the substitution step from [Pt(OH)4(H2O)2] + CH3N5 to [Pt(CH3N5)(OH)4(H2O)] + H2O in water (ligand, in any protonation state: 5-aminotetrazolate) was studied in r²SCAN-D4/SMD//B3LYP-D4 with 12 explicit outer waters (remark: not checked against measurements, and ωB97M-V/SMD's mean absolute error on binding constants is 2.5 log units), where its logarithm of the equilibrium constant (log_10 K) at 25 °C equals 6.4.
Within HSE06 (partly with r²SCAN force constants) + T-matrix and Boltzmann transport, interstitial C in β-Si3N4 [P63/m] (charge -2, no free-carrier scattering, 1e20 defects/cm³, 300 K, relaxation-time approximation) (remark: the same calculation in r2SCAN missed its lab check on dopants that give free carriers; the defect's scattering is probably a little low; this method makes the pure crystal's conductivity far too high) is found to have a phonon frequency at 50% cumulative lattice thermal conductivity of 3.2 THz and a phonon mean free path (MFP) at which cumulative κ reaches 50% of the total of 300 nm.
A Na atom occupying an In lattice site in InAlP2 [#115] (using elemental reference phases for the atomic chemical potentials) was studied in hybrid DFT (HSE06) (remark: not checked against measurements), where its formation energy ΔEf with the Fermi level at the center of the bandgap equals 1.93 eV, its q minimizing the formation energy E_f(q) at EF = Eg/2 above the VBM equals -2 e, its energy of formation for net charge 0 with the electron chemical potential at the VBM equals 2.85 eV, its energy of formation for net charge -1 with the electron chemical potential at the VBM equals 3.34 eV and its energy of formation for net charge -2 with the electron chemical potential at the VBM equals 4.20 eV.
An O atom (bonded to 1 Ga and 3 Zn; 3.20 Å from the defect) at interstitial H (charge +1; as a hydroxyl; nearest metals Ga at 2.5 Å, Zn at 2.6 Å, Zn at 2.7 Å, Ga at 2.8 Å and Zn at 3.0 Å) in amorphous gallium zinc oxide with an atomic Ga:Zn ratio of 1:2 was studied in HSE06 on r²SCAN geometries (remark: such values missed their lab check; a learned potential made the glass; includes a lasting rearrangement of the glass), where its ¹⁷O quadrupole coupling C_Q (eQV_zz/h) equals -2.71 MHz.
An ordered monolayer of the thiol C6H5F9S (R-SH → RS* + ½ H2, R = 1H,1H,2H,2H-perfluorohexyl) on bare Pt(111) surface (coverage 2.5 molecules nm⁻², 1 per surface cell) was studied in optB88-vdW on rev-vdW-DF2 geometries (remark: this kind of calculation missed its lab check; such changes were mostly too negative; noisy by about 0.05 eV), where its coating-induced work function change equals -0.72 eV.
Within DFT (PBEsol), rock salt AlN with Zn on 12.5% of the cation sites and W on 4.17% of the cation sites (stress-free, one quasi-random Al40Zn6W2N48 cell) (remark: not checked against measurements) is found to have an a-axis lattice parameter of 4.101 Å.
Within DFT (r2SCAN), brittle cleavage parallel to the (01-12) crystallographic plane of Ni2Al3 [#164] (Strukturbericht D5_13, fracture plane between atomic layers 1.83 Å apart, Ni+Al outermost on each half) (remark: the indices depend on the axes' setting, which may be turned 180° about c from the usual one) is found to have a cohesive stress at a rigid separation of 1.4 Å of 16.4 GPa, a cohesive stress at a rigid separation of 1.9 Å of 8.47 GPa, a cohesive stress at a rigid separation of 2.6 Å of 2.81 GPa and a cohesive stress at a rigid separation of 3.6 Å of 0.66 GPa.
An ordered monolayer of the alcohol C12H26O (R-OH → RO* + ½ H2, R = dodecyl) on bare Ir(111) surface (coverage 3.93 molecules nm⁻², 1 per surface cell) was studied in r²SCAN+rVV10 on rev-vdW-DF2 geometries (remark: this kind of calculation missed its lab check; such changes were mostly too negative), where its coating-induced work function change equals -1.25 eV.
Al(N(CH3)2)F2_ads → AlF2_ads + N(CH3)2_ads on Al-terminated D023-ZrAl3(110) was studied in optB88-vdW//rev-vdW-DF2 (remark: the same calculation in rev-vdW-DF2 missed its lab check), where its energy barrier for the surface reaction from the adsorbed initial state equals 0.87 eV and its transition-state energy relative to the gas-phase reactant equals -1.82 eV.
Within ωB97M-V/C-PCM//B3LYP-D4, the attack of aqueous F⁻, accompanied by NH4⁺, that breaks the Si–Si bond of the Si cluster model SiH(SiH3)(OH)-SiH3 (1 M pre-complexed etchant, +3 explicit H2O, associative route) (remark: this method missed its lab check) is found to have a Gibbs energy ΔG of the post-reactive complex relative to the reactants at infinite separation (25 °C) of -73.7 kJ mol⁻¹.
A Ga atom (neighbours O at 1.83, 1.93 and 1.93 Å; H at 1.59 Å; nearest metal Zn at 2.80 Å; 1.59 Å from the defect) at an O vacancy holding one H (charge -1; as H on metal; the missing O was bonded to 2 In and 1 Ga; nearest metals Ga at 2.0 Å, In at 2.4 Å, In at 2.4 Å, Zn at 3.1 Å and Ga at 3.1 Å) in amorphous In-Ga-Zn oxide (In:Ga:Zn = 2:1:3) was studied in DFT (r2SCAN) (remark: such values missed their lab check; a learned potential made the glass; it may ionize in a larger cell; metals trap two of the electrons, and in HSE06 such forms are almost never as stable as charge +1; includes a lasting rearrangement of the glass), where its nuclear quadrupole coupling constant C_Q of ⁷¹Ga equals 25.6 MHz and its quadrupolar asymmetry equals 0.53.
A freestanding 0.23 nm thick membrane with (100) surface orientation, made of ZrN [#225] (conduction along [001] at 300 K, thickness of 1 atomic plane) was studied in RPBE on rescaled r²SCAN geometries (remark: not checked against measurements; functionals differ widely on its moments), where its Sharvin conductance per unit width equals 3.39 G₀/nm, its ballistic conductance per unit cross-sectional area equals 1.14 ×10¹⁵ S/m², its ratio of ballistic conductance per cross-sectional area to that of the bulk equals 1.10, its relative conductivity σ/σ_bulk (constant-τ approximation, same τ for both) equals 0.591 and its relative contribution of the majority spin channel to the total ballistic conductance equals 74 %.